Simulation summary

Co2PdNi3As3 (Amm2) | SCAN (remark: doubtful: it includes the strain energy of another functional's geometry) | energy of mixing from CoNiAs and PdNiAs in the P-62m structure: -4.209 meV/atom